Sc-substituted wurtzite GaN (50% cation-site substitution), (0001) film, -2% biaxial strain, Ga24Sc24N48 SQS cell, homogeneous polarization switching via the h-BN-like structure; LDA (remark: not checked against measurements); barrier height for polarization switching 264.8 meV per formula unit; energy of the switched state relative to the initial state, with the dopant sites unchanged 1.0 meV per formula unit
Pca2₁ Hf0.5Zr0.5O2 with 6.25% Gd on cation sites, compensated by vacancies on 1.56% of O sites, (111) film, -2% epitaxial strain, one Hf15Zr15Gd2O63 SQS supercell; r2SCAN+rVV10 (remark: not checked against measurements); a 5.217 angstrom; b-axis lattice parameter 5.026 angstrom; unit-cell dimension along the c axis 5.074 angstrom